Computed values

1. BaGdF5 in C2/c, #15: r2SCAN mean Bader basin volume (Ba) 23.2 Å³, mean Bader basin volume (Gd) 13.6 Å³, mean Bader basin volume (F) 14.2 Å³
2. CaMgGa6 in Pmm2, #25: r2SCAN mean Bader basin volume (Ca) 14.2 Å³, mean Bader basin volume (Mg) 8.9 Å³, mean Bader basin volume (Ga) 22.5 Å³
3. K3DyOs2O9 in P-3m1: r2SCAN mean Bader basin volume (K) 16.1 Å³, mean Bader basin volume (Dy) 13.0 Å³, mean Bader basin volume (Os) 10.0 Å³, mean Bader basin volume (O) 12.7 Å³
4. V3Rh in Cmcm, #63: r2SCAN mean Bader basin volume (V) 11.2 Å³, mean Bader basin volume (Rh) 19.1 Å³
5. La2CuZnSi2 in P-6m2, #187: r2SCAN mean Bader basin volume (La) 22.9 Å³, mean Bader basin volume (Cu) 18.1 Å³, mean Bader basin volume (Zn) 19.0 Å³, mean Bader basin volume (Si) 24.8 Å³
6. Pb5Zr3Ti2O15 in Cm, #8: r2SCAN mean Bader basin volume (Pb) 20.7 Å³, mean Bader basin volume (Zr) 10.0 Å³, mean Bader basin volume (Ti) 7.1 Å³, mean Bader basin volume (O) 13.2 Å³
7. Sc2Ti3TaN6 in C2/m, #12: r2SCAN mean Bader basin volume (Sc) 8.3 Å³, mean Bader basin volume (Ti) 8.0 Å³, mean Bader basin volume (Ta) 10.8 Å³, mean Bader basin volume (N) 11.8 Å³
8. Sr12Al14O33 in I-4, #82: r2SCAN mean Bader basin volume (Sr) 18.1 Å³, mean Bader basin volume (Al) 3.6 Å³, mean Bader basin volume (O) 18.9 Å³
9. NbCo4Ni in F-43m, #216: r2SCAN mean Bader basin volume (Nb) 13.4 Å³, mean Bader basin volume (Co) 11.5 Å³, mean Bader basin volume (Ni) 12.7 Å³
10. MnCoP2 in P21/m: r2SCAN mean Bader basin volume (Mn) 9.2 Å³, mean Bader basin volume (Co) 9.7 Å³, mean Bader basin volume (P) 13.9 Å³
11. double perovskite Sr2MnReO6: r²SCAN+U mean Bader basin volume (Sr) 15.9 Å³, mean Bader basin volume (Mn) 9.2 Å³, mean Bader basin volume (Re) 9.2 Å³, mean Bader basin volume (O) 12.9 Å³
12. RbCaSb in P4/nmm, #129: r²SCAN+rVV10 mean Bader basin volume (Rb) 34.4 Å³, mean Bader basin volume (Ca) 16.7 Å³, mean Bader basin volume (Sb) 68.8 Å³
13. C13H15Cl2NO3Ru in P-1, #2: r²SCAN+rVV10 mean Bader basin volume (N) 11.6 Å³, mean Bader basin volume (H) 5.0 Å³, mean Bader basin volume (Ru) 14.2 Å³, mean Bader basin volume (C) 10.0 Å³, mean Bader basin volume (O) 18.8 Å³, mean Bader basin volume (Cl) 29.7 Å³
14. GeClF in P1, #1: r²SCAN+rVV10 mean Bader basin volume (Ge) 19.3 Å³, mean Bader basin volume (Cl) 30.6 Å³, mean Bader basin volume (F) 14.4 Å³
15. Sc7Cl12 in R3: r2SCAN mean Bader basin volume (Sc) 13.8 Å³, mean Bader basin volume (Cl) 28.3 Å³
16. TiNi3Al2 in P-3m1, #164: r2SCAN mean Bader basin volume (Ti) 9.3 Å³, mean Bader basin volume (Ni) 17.0 Å³, mean Bader basin volume (Al) 6.6 Å³
17. Mg3InSn2 in Cmmm, #65: r2SCAN mean Bader basin volume (Mg) 8.0 Å³, mean Bader basin volume (In) 35.8 Å³, mean Bader basin volume (Sn) 39.7 Å³
18. C16H20CuN4O6 in P-1, #2: r²SCAN+rVV10 mean Bader basin volume (N) 11.5 Å³, mean Bader basin volume (H) 5.2 Å³, mean Bader basin volume (Cu) 12.1 Å³, mean Bader basin volume (C) 9.3 Å³, mean Bader basin volume (O) 17.0 Å³
19. SrSn3Cl8 in Pm-3m, #221: r²SCAN+rVV10 mean Bader basin volume (Sr) 18.4 Å³, mean Bader basin volume (Sn) 21.9 Å³, mean Bader basin volume (Cl) 29.4 Å³
20. C7H8O5 in C2/c, #15: r²SCAN+rVV10 mean Bader basin volume (C) 7.1 Å³, mean Bader basin volume (H) 5.6 Å³, mean Bader basin volume (O) 15.5 Å³
21. K2ThBr6 in P21/c, #14: r²SCAN+rVV10 mean Bader basin volume (K) 22.0 Å³, mean Bader basin volume (Th) 21.0 Å³, mean Bader basin volume (Br) 42.2 Å³
22. V2CrSi in Ama2: r2SCAN mean Bader basin volume (V) 10.4 Å³, mean Bader basin volume (Cr) 11.9 Å³, mean Bader basin volume (Si) 16.2 Å³
23. SrRhGa4 in Cmcm, #63: r2SCAN mean Bader basin volume (Sr) 17.8 Å³, mean Bader basin volume (Rh) 20.8 Å³, mean Bader basin volume (Ga) 19.4 Å³
24. Sc3NiIr2 in Cmmm: r2SCAN mean Bader basin volume (Sc) 9.9 Å³, mean Bader basin volume (Ni) 18.8 Å³, mean Bader basin volume (Ir) 24.7 Å³
25. Y6BeBr10 in P-1, #2: r²SCAN+rVV10 mean Bader basin volume (Y) 16.9 Å³, mean Bader basin volume (Be) 27.7 Å³, mean Bader basin volume (Br) 37.0 Å³
26. Tl3AsCl6 in P21/c, #14: r²SCAN+rVV10 mean Bader basin volume (Tl) 30.5 Å³, mean Bader basin volume (As) 14.0 Å³, mean Bader basin volume (Cl) 30.4 Å³
27. Na2MnTi2Se6 in C2/m, #12: r2SCAN mean Bader basin volume (Na) 9.6 Å³, mean Bader basin volume (Mn) 12.0 Å³, mean Bader basin volume (Ti) 9.8 Å³, mean Bader basin volume (Se) 33.6 Å³
28. Ni7AlSi2 in I4/mmm: r2SCAN mean Bader basin volume (Ni) 12.9 Å³, mean Bader basin volume (Al) 5.4 Å³, mean Bader basin volume (Si) 10.5 Å³
29. K2Hg3Si2S8 in C2, #5: r²SCAN+rVV10 mean Bader basin volume (K) 20.6 Å³, mean Bader basin volume (Hg) 24.4 Å³, mean Bader basin volume (Si) 5.7 Å³, mean Bader basin volume (S) 30.5 Å³
30. BaSn3S4 in Pm: r²SCAN+rVV10 mean Bader basin volume (Ba) 25.8 Å³, mean Bader basin volume (Sn) 23.7 Å³, mean Bader basin volume (S) 28.6 Å³
31. Lu2Mo3O12 in Pbcn: r2SCAN mean Bader basin volume (Lu) 12.1 Å³, mean Bader basin volume (Mo) 11.5 Å³, mean Bader basin volume (O) 19.3 Å³
32. K2PtNp3O12 in R-3m, #166: r²SCAN+U mean Bader basin volume (K) 24.8 Å³, mean Bader basin volume (Pt) 12.3 Å³, mean Bader basin volume (Np) 14.2 Å³, mean Bader basin volume (O) 16.4 Å³